DFT results

gold silver bismuth selenide (AuAgBiSe<sub>3</sub>) in No. 11, (010) surface, 8.2-Å-thick slab; MS-B86bl (remark: doubtful: it includes the strain energy of another functional's geometry); surface energy 0.0 J/m²